marcasite FeTe2 (Pnnm), (010) surface, 15.6 Å film | RPBE (remark: doubtful) | density of states at the Fermi level: 0.502 states/eV per atom
PdAg2 intermetallic (Immm), (001) face, 4.3 Å thick film | revPBE | density of states at the Fermi level: 0.362 states/eV per atom
1T-SSeTi | r2SCAN+SOC | density of states at the Fermi level: 0.129 states/eV per atom
ordered Hf0.5Ti0.5Ge (P2_1/m) | LDA (VWN) | density of states at the Fermi level: 0.207 states/eV per atom
tantalum molybdenum selenide (TaMoSe4) (Cm), two-dimensional structure, 1-layer-thick film | GGA-PBEsol | density of states at the Fermi level: 0.554 states/eV per atom
NbSSe (P6_3mc), two-dimensional structure, 1-layer-thick film | PBE+D3(BJ) | density of states at the Fermi level: 0.967 states/eV per atom
nickel sulfide (NiS) (Fm-3m) | GGA-PBEsol | density of states at the Fermi level: 0.649 states/eV per atom | mean Fermi speed: 6.967 10⁵ m/s
Ti3Ag intermetallic (Pm-3m), (111) face, 11.7 Å thick film | r²SCAN | density of states at the Fermi level: 1.845 states/eV per atom
TiMo intermetallic (Cmmm), (100) face, 11.1 Å thick film | PW91 (remark: doubtful) | density of states at the Fermi level: 1.315 states/eV per atom
MnCo2 intermetallic (P-3m1), (0001) face, 6.0 Å thick film | GGA-PBE (remark: doubtful) | density of states at the Fermi level: 1.490 states/eV per atom
cobalt nickel boride (CoNiB2) (Pmn2_1), (100) face, 5.9 Å thick film | LDA | density of states at the Fermi level: 0.630 states/eV per atom
nickel aluminum arsenide (Ni2AlAs) (Pmn2_1), (010) face, 10.8 Å thick film | LDA | density of states at the Fermi level: 0.521 states/eV per atom
tantalum selenide (TaSe2) (P6_3/mmc), two-dimensional structure, 5-layer slab | WC | density of states at the Fermi level: 0.921 states/eV per atom
hafnium iron selenide (HfFeSe) (F-43m), (110) face, 6.1 Å thick film | GGA-PBE (remark: doubtful) | density of states at the Fermi level: 0.373 states/eV per atom
ordered Ta0.5Nb0.5N(11-20) surface (P-6m2), 8.9 Å thick film | r2SCAN+SOC | density of states at the Fermi level: 0.195 states/eV per atom
Ni2GeSi (P21/m), (001) surface, 5.8 Å film | LDA (remark: doubtful) | density of states at the Fermi level: 0.580 states/eV per atom
iron niobium selenide (FeNbSe4) (Cm), two-dimensional structure, 2-layer slab | LDA (remark: doubtful) | density of states at the Fermi level: 0.329 states/eV per atom
NbS3SeSn (Pm) | rVV10 | density of states at the Fermi level: 0.479 states/eV per atom
osbornite (NTi), (110) face, 8.9 Å thick film | GGA-PBE | density of states at the Fermi level: 0.375 states/eV per atom
CdSiS3 (P3m1), sheet, 2 layers | r2SCAN+D3(BJ) | density of states at the Fermi level: 0.301 states/eV per atom
tantalum silicide (TaSi2) (I4/mmm) | GGA-PBEsol | density of states at the Fermi level: 0.281 states/eV per atom | mean Fermi speed: 7.701 10⁵ m/s
cobalt silicide (CoSi), (001) surface slab, approximately 9 Å thick, with Pd on the outermost Co sites | GGA-PBEsol | density of states at the Fermi level: 0.352 states/eV per atom
AsGaInSb (R3m) | PW91 | density of states at the Fermi level: 0.098 states/eV per atom
awaruite (FeNi3) | LDA | density of states at the Fermi level: 0.772 states/eV per atom | mean Fermi speed: 2.914 10⁵ m/s | spin polarization near the Fermi level: -61.08 % | largest single-site spin moment (m_max): 2.976 μ_B; vs experiment: ordered moment = 2.97 μB (Cu3Au type (L1_2), for Fe, 298 K, neutron diffraction and magnetization)
GeSe2, (110) surface slab, approximately 7 Å thick, with S on the outermost Se sites | RPBE+D3 | density of states at the Fermi level: 0.347 states/eV per atom
lead silicide (PbSi9) (R3m), (11-20) face, 4.0 Å thick film | LDA | density of states at the Fermi level: 0.228 states/eV per atom
GaSbSe2Te (R3m), two-dimensional structure, 2-layer slab | PBE+D4 | density of states at the Fermi level: 0.159 states/eV per atom
rock-salt CHf | LDA | density of states at the Fermi level: 0.150 states/eV per atom | mean Fermi speed: 5.867 10⁵ m/s
Mg3Cd (P63/mmc) | r²SCAN | density of states at the Fermi level: 0.340 states/eV per atom
CuNi2I6 (C2/m) | PBE+D3(BJ) (remark: not the ground state) | density of states at the Fermi level: 0.729 states/eV per atom | spin polarization near the Fermi level: 57.82 % | largest single-site spin moment (m_max): 1.138 μ_B
cobalt boride (CoB) (Pnma) | r²SCAN | density of states at the Fermi level: 0.089 states/eV per atom
PtCu5 intermetallic (C2/m) | GGA-PBEsol | density of states at the Fermi level: 0.363 states/eV per atom